Computed values

rev-vdW-DF2 gives solid C8H12GeO8 (SMILES CC(=O)[O][Ge]([O]C(C)=O)([O]C(C)=O)[O]C(C)=O) (molecular crystal, space group P-421c, Z = 2 in the primitive cell, hypothetical structure based on the Si analogue) a mean Ge-O bond length of 1.806 Å, a shortest intermolecular O-H contact of 2.28 Å, a shortest intermolecular O-C contact of 3.29 Å and a shortest intermolecular C-H contact of 3.00 Å.